Calculated properties

Calculations on MgPd5Zn2 (space group I4/mmm) with DFT (PBEsol) yield a lowest optical phonon at the zone centre (negative if imaginary) of 113.5 cm⁻¹. Calculations on a neutral Co-on-Nb antisite (Co_Nb) (site 2 of 2) in Co12Nb2TaTi (space group R3m) (48-atom host supercell, chemical potentials taken from the elemental phases) with PET-OMat-S (machine-learned potential) (remark: doubtful: the cells may differ in a second way, such as a distortion that only some of them made, so their differences needn't come from the stated change) yield a formation energy of 1.6 eV. Calculations on In3PSb2(0 1 0) (space group Cm) (thickness t = 13.4 Å) with DFT (r2SCAN) yield an electron affinity of 4.0 eV. Calculations on the (11-20) surface of TiCoAl2 (space group R-3m) (6.9 Å film) with r2SCAN+rVV10 yield a work function of 3.9 eV. Calculations on P substituting for As in LaPtAs (space group P63/mmc) (1 in 12) with r2SCAN+SOC (remark: doubtful: it includes the strain energy of another functional's geometry) yield a substitution energy of -0.2 eV. With hybrid DFT (HSE06), we obtain for wurtzite indium bismuthide(11-20) (thickness t = 4.7 Å) an ionization energy of 4.9 eV. Calculations on a (001)-oriented slab of calcium peroxide (CaO2) (~14 Å thick) with hybrid DFT (HSE06) yield a calculated band gap of 4.0 eV. With hybrid DFT (HSE06), we obtain for AuSr2AsO6 (space group C2/m) a mean distance from Sr to its 8 nearest neighbours of 2.631 Å. Calculations on Ag4ScY(1 0 0) (space group Cmmm) (thickness t = 10.2 Å) with rev-vdW-DF2 yield a density of states within about 0.2 eV of the Fermi level of 0.635 states/eV per atom. With TM, we obtain for K2HOCl(0 1 0) (space group P2_1/m) (thickness t = 8.3 Å) (remark: doubtful: it includes the strain energy of another functional's geometry) a surface energy of 0.3 J/m². Calculations on a neutral Cl vacancy (site 2 of 3) in WCl4 (space group C2/m) (40-atom cell) with DFT (PBEsol) (remark: doubtful) yield a net spin moment of the cell of 0.000 μB and a largest spin moment on one atom of 0.000 μB. Calculations on the neutral Ru vacancy (V_Ru) in Ru3Ta (space group P6_3/mmc) (Ru-rich environment, 24 atoms per supercell) with hybrid DFT (HSE06) (remark: doubtful: it includes the strain energy of another functional's geometry) yield a formation energy of 2.4 eV. Calculations on a (110) film of Ta3Pt4 (about 7 Å thick, with Mo for the outermost Ta) with EV93 yield a magnetic moment of 0.2 μB per atom. Calculations on BiAuMgTe3(1 1 0) (space group P2_1/m) (thickness t = 7.8 Å) with hybrid DFT (HSE06) (remark: doubtful: it includes the strain energy of another functional's geometry) yield a surface energy of 0.0 J/m². Calculations on Ba3TaN3 (space group Cmcm) with DFT (r2SCAN) yield a formation energy of -1.0 eV per atom. Calculations on Sn6Fe4Mg(0 0 1) (space group I-42m) (thickness t = 9.5 Å) with DFT (r2SCAN) yield a magnetic moment of 0.9 μB per atom.